First-principles data

compound & space group & case & functional & density of states within about 0.2 eV of the Fermi level [states/eV per atom] \\
\hline
Ti$_{2}$WCu$_{4}$Al(010) slab & #11 & 8.3 Å film & DFT-r2SCAN & 0.621 \\